Computed values

compound & case & method & remark & thermodynamic threshold (T = 0 K) [eV] \\
\hline
polar dissociation of an isolated AcOH molecule by electron impact to isomerized CH$_2$C(O)OH⁺ and H⁻ & parent molecule: acetic acid & B2GP-PLYP-D3(BJ)//ωB97X-D3(BJ) & not checked against measurements & 11.77 \\
gas-phase ion-pair formation e⁻ + WPhCl5 → WPhCl4⁺ + Cl⁻ + e⁻ & - & B2GP-PLYP-D3(BJ)//ωB97X-D3(BJ) & not checked against measurements & 6.14 \\
gas-phase dissociative electron attachment e⁻ + HfMe → Hf + CH3⁻ & - & B2GP-PLYP-D3(BJ)//ωB97X-D3(BJ) & not checked against measurements; an atom's spin-orbit lowering may be too small & 2.98 \\
CoOF⁻ formation by electron attachment to gas-phase CoOF$_2$ with loss of a neutral fluorine atom & - & CCSD(T)//ωB97X-D3(BJ) & not checked against measurements; some of this molecule's thresholds have a large triples correction & 0.22 \\
gas-phase dissociative ionization e⁻ + RhMe(CO)4 → RhMe(CO)3⁺ + CO + 2 e⁻ & - & r2SCAN-D4//ωB97X-D3(BJ) & not checked against measurements & 9.24 \\
dissociative ionization of gas-phase XeF$_4$ by electron impact to give XeF$_3$⁺ + F + 2e⁻ & - & ωB97M-V//ωB97X-D3(BJ) & not checked against measurements & 12.95 \\
gas-phase dissociative electron attachment e⁻ + RhCp(CO)(PMe3) → Rh(CO)(PMe3)⁻ + Cp & - & PBE0-D3(BJ)//ωB97X-D3(BJ) & not checked against measurements & 2.65 \\
the gas-phase dissociative ionization e⁻ + Cp → C5H4⁺ (SMILES [C]1C=CC=C1) + H + 2 e⁻ & parent molecule: cyclopentadienyl radical & B2GP-PLYP-D3(BJ)//ωB97X-D3(BJ) & not checked against measurements & 13.20 \\